Computed values

PBE+D3 gives a (110)-oriented surface of alpha-CuInSe2 (t_film = 8.3 Å) (remark: doubtful: it includes the strain energy of another functional's geometry) a surface energy of 0.5 J/m².

PET-OMat-S (machine-learned potential) predicts that a (110)-oriented surface of tetragonal Ta2Nb3CN4 in I4/mmm (t_film = 8.8 Å) has a surface energy of 1.1 J/m².

PBE+D3(BJ) gives the (010) surface of MgCdZn2O4 in Cm (5.0 Å film) (remark: doubtful: it includes the strain energy of another functional's geometry) a surface energy of 1.4 J/m².

MACE-MPA-0 (machine-learned potential) gives the (11-20) surface of Ag3Al4 in R3m (7.3 Å film) a surface energy of 0.8 J/m².

r2SCAN predicts that a (100)-oriented surface of orthorhombic Cu2GeSe3 (t_film = 7.9 Å) has a surface energy of 0.3 J/m².

PET-OMat-S (machine-learned potential) gives a (11-20)-oriented surface of wurtzite AlAs in P6_3mc (t_film = 16.2 Å) a surface energy of 0.6 J/m².

PET-OMAD-S (machine-learned potential) gives a (11-20)-oriented surface of hexagonal MoP in P-6m2 (t_film = 4.8 Å) a surface energy of 2.5 J/m².

Experimentally, Fe (α (bcc), Im-3m) has a mean surface energy of 2.2 J/m². PBEsol gives a (111)-oriented surface of cubic Fe in Fm-3m (t_film = 15.7 Å) (remark: doubtful) a surface energy of 3.2 J/m².